Simulation summary

Q: What does r²SCAN molecular dynamics give for the recoil ejection of N from the surface of β-Si3N4(10-10) with 4.5 NH2 and 4.5 NH per nm² (kick along the outward normal to the N atom, which has 3 N-Si bonds to the surface and lies 2.70 Å below the highest atom, 1.32 nm² cell at 0 K, one trajectory after a recoil of 17.59 eV)?
A: The kinetic energy of the N along the normal (at 47.71 fs) is 1.45 eV, the kinetic energy of the N along the normal (at 59.71 fs) is 1.38 eV and the kinetic energy of the N along the normal (at 71.71 fs) is 1.36 eV.

Task: estimate the r²SCAN molecular dynamics result for the recoil ejection of N from the surface of initially clean Mo(110) with 10.7 N atoms added per nm² (kick along the outward normal to the N atom, which has 3 N-Mo bonds to the surface and lies 0.33 Å below the highest atom, 0.84 nm² cell at 0 K, one trajectory after a recoil of 10.2 eV).
Answer: kinetic energy of the N along the normal (at 4.63 fs) 9.07 eV, kinetic energy of the N along the normal (at 9.69 fs) 7.13 eV, kinetic energy of the N along the normal (at 14.42 fs) 5.46 eV, kinetic energy of the N along the normal (at 20.76 fs) 4.09 eV, kinetic energy of the N along the normal (at 27.67 fs) 2.99 eV and kinetic energy of the N along the normal (at 36.48 fs) 1.93 eV